formula & system & functional & remark & result \\
\hline
unsupported (110) slab of rutile GeO$_2$ (space group P42/mnm) containing 4 cation layers & 2×1 cell, with 1 × (O replaced by 2 Cl) on each face per 36 Å² cell & one-shot HSE06 on r2SCAN+rVV10 orbitals and geometries & this method missed its lab check; the k-mesh can miss a band edge & ionization energy (IE) from the bulk VBM to the mean vacuum level of the two faces 9.33 eV \\
unsupported (110) slab of rutile TiO$_2$ (space group P42/mnm) containing 6 cation layers & 2×1 cell, bare, doped with 2 N for O and 1 O vacancy per 38 Å² cell, dopants in the outermost cation layer & one-shot HSE06 on r2SCAN+rVV10 orbitals and geometries & not checked against measurements; the k-mesh can miss a band edge & ionisation potential of the dopant-side surface 7.08 eV; VBM depth below the far-side vacuum level 7.89 eV \\
a free-standing (011) film of 8 cation layers cut from polar orthorhombic (Pca21) ZrO2 & polar axis c, with 1 × (O replaced by NH) on each face per 38 Å² cell & HSE06 on r2SCAN+rVV10 geometries & this method missed its lab check; it may have no barrier to the lower form; sensitive to the arrangement of H; only metastable; the k-mesh can miss a band edge & bulk-referenced IP on the positive side of the polarization 6.20 eV; IP (bulk VBM, P⁻ surface) 7.37 eV \\
a free-standing (100) film of 6 cation layers cut from polar orthorhombic (Pca21) Hf0.5Zr0.5O2 & polar axis c, Hf and Zr in alternate planes, 1×2 cell, bare, doped with 1 N for O and 1 F for O per 51 Å² cell, dopants in the middle layers & one-shot HSE06 on r2SCAN+rVV10 orbitals and geometries & not checked against measurements; the doped film is only metastable; the k-mesh can miss a band edge & E$_{vac}$ − E$_{VBM}$ at the face with the higher vacuum level before doping 8.05 eV; ionisation potential at the surface with the lower vacuum level before doping 8.30 eV; electron affinity on the side that had the higher vacuum level in the undoped film 2.96 eV; electron affinity of the surface that had the lower vacuum level before doping 3.21 eV; theoretical electronic band gap (counting any surface states) 5.09 eV \\